{"formula": "C3H3N7S3", "sg": "#2", "xc": "rVV10", "remark": "doubtful", "directional harmonic mean hole mass ⟨1/m_h*⟩⁻¹ [m_0]": 5.923}